Mn2Sb3 (R-3c) by DFT-r2SCAN → largest spin moment within a sphere 3.59 μB, best other order less best altermagnet -4.8 meV per magnetic atom
monoclinic CeNpAsO (P21, No. 4) by r2SCAN+rVV10 → electrons per atom (filled shells, Ce 5d) 1.7, band centre from the Fermi level (filled shells, Ce 5d) -3.36 eV, electrons per atom (filled shells, Ce 4f) 1.2, band centre from the Fermi level (filled shells, Ce 4f) -0.35 eV, electrons per atom (filled shells, Np 6d) 1.9, band centre from the Fermi level (filled shells, Np 6d) -3.41 eV